Simulation summary

Compound; Symmetry; System; Method; Oxygen-17 hyperfine interaction tensor eigenvalue closest to zero [MHz]; Oxygen-17 hyperfine interaction tensor eigenvalue with the middle absolute value [MHz]; ¹⁷O principal hyperfine coupling constant (largest in magnitude) [MHz]; Core-polarization contribution to the ¹⁷O isotropic hyperfine coupling constant [MHz]
monoclinic HfO2; P2_1/c; H_{i}-Y_{Hf}, charge +1, spin 1/2, about C1 symmetry, nucleus: O with 2 Hf at 2.14 to 2.17 Å and 1 Y at 2.39 Å, with the most spin; HSE06; 75.3; 75.8; -282; 101